rhombohedral SbAs in No. 160 by PET-MAD, in a cluster expansion on structures that the potential relaxed and DFT didn't -> order–disorder temperature T<sub>OD</sub> from a cluster expansion (CE) of ML-potential energies 770 K, temperature for complete loss of chemical long-range order from an MLIP cluster expansion (CE) 800 K, cluster-expansion antisite content at 1000 K based on a machine-learning force field 50 %, E<sub>ord</sub> (MLIP-CE) 49 meV atom⁻¹
orthorhombic MgCaBaP<sub>2</sub> in No. 36, temperature: 300, mass of: Ba, mass: 40.1 by Boltzmann equation in r2SCAN, with Ba's mass set to 40.1 -> average lattice thermal conductivity at 300 K (BTE, r2SCAN) with the atomic mass of one element changed 3.46 W m-1 K-1, lattice thermal conductivity along the most conductive direction at 300 K (BTE, r2SCAN, atomic mass of one element changed) 4.60 W m-1 K-1, lattice thermal conductivity along the least conductive direction at 300 K (BTE, r2SCAN, one element's atomic mass modified) 2.65 W m-1 K-1, r2SCAN-BTE phonon thermal conductivity anisotropy factor (highest/lowest direction) at 300 K after changing the atomic mass of one element 1.74, κ<sub>lat</sub> (avg., isotopically pure, 300 K, r2SCAN-BTE, mass of one element modified) 3.50 W m-1 K-1, mean phonon Γ/ω at 300 K (r2SCAN BTE, atomic mass of one species altered) 1.38 %